HSE06 gives Mg on Hf's site next to Ta on Hf's site in HfZrO4 (space group Pc) (polar orthorhombic phase, Hf and Zr in alternate (001) planes, charge -2, spin 1/2, about C1 symmetry, nucleus: O with 1 Ta at 2.01 Å and 2 Zr at 2.07 to 2.15 Å, 2.01 Å from the atom with the most spin) a Fermi contact hyperfine coupling a_iso of ¹⁷O of 3.09 MHz, an anisotropic ¹⁷O hyperfine coupling constant b (A∥ = a + 2b) of -2.62 MHz, a Voronoi spin population of the atom of 0.023 electrons and a PAW-sphere p spin population of the atom of -0.001 electrons.
r2SCAN ΔSCF on r2SCAN+rVV10 geometries gives a surface Si atom (bonded to 2 Si and 4 Ti, and to C of the adsorbate; 0.1 Å above the adsorbate-free surface's top heavy atom; one of 2 alike) beside intact adsorbed C2H2 on bare, unpassivated (001) surface of the C54 polymorph of TiSi2 (coverage = 0.64/nm2) (remark: its lab check passed, but had no case like this; the thin slab distorts; the surface is metastable, as it has a lower form) a Si 2p3/2 BE (vs. E_F, one-point calibration to experiment) of 99.12 eV, a Si 2p3/2 chemical shift referenced to the substrate's own Si 2p3/2 line of 0.14 eV, a Si 2p3/2 initial-state shift vs. the substrate line of 0.08 eV and a Si 2p3/2 final-state shift vs. the substrate line of 0.06 eV.
r2SCAN predicts that InN (space group P63mc) doped with 2.0×10²¹ cm⁻³ Sn (6.25% of the In sublattice) (host at its undoped r2SCAN lattice constants, with an ordered array of neutral impurities) (remark: not checked against measurements) has a SOC-induced change in E_F − E_CBM (undoped host, rigid-band approximation, same electron concentration) of -0.002 eV.
HSE06 on r2SCAN geometries predicts that an O atom (bonded to 3 Ga; 3.73 Å from the defect) at interstitial H (charge -1; as a hydroxyl; nearest metals Ga at 2.3 Å, Ga at 2.5 Å, Ga at 2.5 Å, Ga at 2.9 Å and In at 3.3 Å) in amorphous oxide with a metal composition of In:Ga:Zn = 1:4:1 (remark: such values missed their lab check; a learned potential made the glass; metals trap two of the electrons, and in HSE06 such forms are almost never as stable as charge +1; includes a lasting rearrangement of the glass) has a ¹⁷O NMR quadrupolar coupling parameter C_Q of 5.57 MHz.